First-principles data

formula & space group & system & functional & remark & result \\
\hline
hafnon (hafnium silicate) & - & O vacancy ($\mathrm{V_{O}}$), charge +1, spin 1/2, about Cs symmetry, nucleus: Hf with 7 O at 2.02 to 2.26 Å, 3.74 Å from the atom with the most spin & PBEsol on HSE06 geometries & this charge is never the stable one & atomic spin population (Voronoi partitioning) 0.077 electrons \\
atomic O on the hydroxylated (-111) face of monoclinic ZrO$_2$, 4.5 bridging OH per nm² & - & coverage 0.75 per nm² & RPBE-D3//r2SCAN+rVV10 & not checked against measurements; a bond of the surface opens & ΔE$_{ads}$ (negative means binding) -2.41 eV; adsorption energy referenced to half a gas-phase O$_2$ molecule 0.49 eV \\
the gas-phase reaction Rh(iPr-amd)(chd) → Rh(iPr-amd) + chd & - & chd: 1,3-cyclohexadiene, iPr-amd: N,N'-diisopropylacetamidinato & a collision-limit estimate on CCSD(T)//PBE0-D3(BJ) & not checked against measurements; a ground state's spin is unsure & log10 k$_∞$ (s⁻¹), upper bound, 200 °C -17.0; log10 k$_∞$ (s⁻¹), upper bound, 300 °C -10.5; log10 k$_∞$ (s⁻¹), upper bound, 400 °C -5.9 \\
anatase TiO2 with 1 Ba for Ti and 1 O vacancy in 16 formula units & - & lowest arrangement found, stress-free, space group P1 & DD-PBE0 on r2SCAN+rVV10 geometries & not checked against measurements; the anatase cell is partly reconstructed & theoretical band-gap energy 3.7 eV \\
HCl adsorbed on bare Rh(111) & - & coverage 1.01 per nm², intact & r2SCAN+rVV10 & at best metastable, as a reacted form is lower in r2SCAN+rVV10 & net Bader charge of the adsorbate 0.06 e; change in work function on adsorption (ΔΦ) -0.46 eV \\
vapor-phase conversion of TiI4 and AlH3 into TiHI3 and AlH2I by exchange of ligands & - & - & ωB97M-V//ωB97X-D3(BJ) & not checked against measurements & Δ$_r$H(298 K) 5.2 kJ/mol; ΔG$_{rxn}$ (100 °C, 1 bar) -10.5 kJ/mol; ΔG$_{rxn}$ (200 °C, 1 bar) -15.4 kJ/mol; ΔG$_{rxn}$ (300 °C, 1 bar) -20.6 kJ/mol; ΔG$_{rxn}$ (400 °C, 1 bar) -25.8 kJ/mol \\
the gas-phase dissociative electron attachment e⁻ + GaMe2(dmae) → GaMe2⁻ + dmae & - & dmae: 2-dimethylaminoethoxo & B2GP-PLYP-D3(BJ)//ωB97X-D3(BJ) & not checked against measurements & thermochemical threshold at 0 K 3.99 eV \\
BuSH adsorbed on β-Si3N4(0001) with 6.0 NH2 and 6.0 NH per nm² & - & coverage 0.67 per nm², intact & r2SCAN+rVV10 & not checked against measurements & ΔE$_{ads}$ (negative means binding) -0.52 eV \\
amorphous Ga-Zn oxide (Ga:Zn = 1:5) & - & O atom (bonded to 4 Zn; 2.95 Å from the defect) at interstitial H (charge -1; as H on metal; nearest metals Zn at 1.7 Å, Zn at 2.0 Å, Zn at 2.2 Å, Zn at 3.0 Å and Ga at 3.2 Å) & r²SCAN & such values missed their lab check; a learned potential made the glass; usually not the lowest form at this charge & ¹⁷O quadrupole coupling C_Q (eQV_zz/h) 2.38 MHz; η$_Q$ 0.57 \\
F substituting for one Ni atom at a depth of 4.2 Å in Al/Ni-terminated NiAl(110) & - & - & rev-vdW-DF2 & - & F height above the topmost atoms of the clean surface -4.44 Å; off-site displacement of F 0.66 Å; r(F–nearest Al) 1.97 Å; AIM atomic charge q_F -1.03 e; largest host-lattice atomic displacement u$_{max}$ 0.24 Å \\
clean AlN(0001)-2×2 with Al adatoms & - & reaction InCH3(g) → InCH3* (adsorption of a growth species), 1.00 nm² cell & RPBE//r2SCAN+rVV10 & not checked against measurements & adsorption energy E(surface + adsorbate) − E(surface) − E(free adsorbate) -1.75 eV \\
HfZrO4 & Pc & Co on Hf's site, net spin 4 μB at charge -1 and 3 μB at charge -2 & r²SCAN & this method missed its lab check & double acceptor level (−1/−2) above E$_v$ 1.61 eV; double acceptor level (−1/−2) below E$_c$ 2.85 eV \\
amorphous 2:2:1 indium-gallium-zinc oxide & - & O atom (bonded to 2 In and 1 Ga; 3.47 Å from the defect) at interstitial H (charge -1; as H on metal; nearest metals In at 1.7 Å, In at 3.1 Å, In at 3.2 Å, Ga at 3.4 Å and Ga at 3.5 Å) & HSE06 on r2SCAN geometries & such values missed their lab check; a learned potential made the glass; usually not the lowest form at this charge; includes a lasting rearrangement of the glass & ¹⁷O quadrupole coupling C_Q (eQV_zz/h) 5.56 MHz \\
low-density amorphous InGaZnO$_4$ (5.24 g/cm³) & - & O atom (bonded to 2 Ga and 1 Zn; 2.87 Å from the defect) at an O vacancy holding one H (charge -1; as H on metal; the missing O was bonded to 2 In and 2 Zn; nearest metals In at 1.7 Å, Zn at 1.8 Å, In at 2.1 Å, Zn at 2.3 Å and Ga at 3.4 Å) & HSE06 on r2SCAN geometries & such values missed their lab check; a learned potential made the glass; it may ionize in a larger cell; metals trap two of the electrons, and in HSE06 such forms are almost never as stable as charge +1 & ¹⁷O quadrupole coupling C_Q (eQV_zz/h) 5.10 MHz \\
clean Ru(0001) surface & - & reaction AlCl3 → AlCl2* + Cl*, 1.01 nm² cell, gas at 10 Pa & transition-state theory on optB88-vdW//r2SCAN+rVV10 & r2SCAN+rVV10 missed its lab check on sticking probabilities; the product can fall back, so it assumes a further step that takes 1 s & log₁₀ of the net reaction rate per surface site (s⁻¹) at 150 °C, side reactions ignored 2.3; log₁₀ of the net reaction rate per surface site (s⁻¹) at 250 °C, side reactions ignored 1.9; log₁₀ of the net reaction rate per surface site (s⁻¹) at 350 °C, side reactions ignored 1.6; log₁₀ of the net reaction rate per surface site (s⁻¹) at 450 °C, side reactions ignored 1.3 \\
TiN(100) (clean surface) & - & reaction Ru(tmm)(CO)3 → Ru(tmm)(CO)2* + CO* (Ru(tmm)(CO)3 = tricarbonyl(trimethylenemethane)ruthenium) at a full inhibitor layer of pivalic acid (bound by tBuCOOH → C5H9O2* + ½ H2; 3.9 per nm²), 1.78 nm² cell, gas at 10 Pa & transition-state theory on r2SCAN+rVV10 & not checked against measurements; from a constrained structure, not a true saddle; its electronic state is in doubt; the final products' energy is unknown; the reference layer relaxed to a lower form; with estimated vibrations & log₁₀ of the net reaction rate per surface site (s⁻¹) at 150 °C, side reactions ignored -67.3; log₁₀ of the net reaction rate per surface site (s⁻¹) at 250 °C, side reactions ignored -54.9; log₁₀ of the net reaction rate per surface site (s⁻¹) at 350 °C, side reactions ignored -46.5 \\